Calculated properties

Si: silicon with 1 B added and 4 Si removed, in charge state −2, structure ee2568 was studied in PBEsol, where its net change in energy since the start equals -0.67 eV.